First-principles data

r2SCAN + spin-orbit coupling predicts that hole carriers in wurtzite-derived Zn3MoN4 has a Seebeck coefficient at 300 K and a carrier concentration of 1e+18 cm⁻³ of 555 μV K⁻¹, a Seebeck coefficient at 300 K and a carrier concentration of 1e+19 cm⁻³ of 358 μV K⁻¹, a Seebeck coefficient at 300 K and a carrier concentration of 1e+20 cm⁻³ of 176 μV K⁻¹ and a Seebeck coefficient at 300 K and a carrier concentration of 1e+21 cm⁻³ of 80 μV K⁻¹.

HSE06 + spin-orbit coupling gives holes in MgBe2N2 (P-3m1) a Seebeck coefficient at 900 K and a carrier concentration of 1e+18 cm⁻³ of 746 μV K⁻¹, a Seebeck coefficient at 900 K and a carrier concentration of 1e+19 cm⁻³ of 548 μV K⁻¹, a Seebeck coefficient at 900 K and a carrier concentration of 1e+20 cm⁻³ of 351 μV K⁻¹ and a Seebeck coefficient at 900 K and a carrier concentration of 1e+21 cm⁻³ of 171 μV K⁻¹.

r²SCAN predicts that horváthite-(Y) (NaY(CO3)F2) has a root-mean-square displacement of Na along one axis at 0 K of 0.069 Å, a root-mean-square displacement of Y along one axis at 0 K of 0.036 Å, a root-mean-square displacement of C along one axis at 0 K of 0.054 Å, a root-mean-square displacement of O along one axis at 0 K of 0.069 Å and a root-mean-square displacement of F along one axis at 0 K of 0.063 Å.

HSE06 + spin-orbit coupling predicts that half-Heusler ZrRhSb has an intrinsic S at 900 K of 212 μV K⁻¹.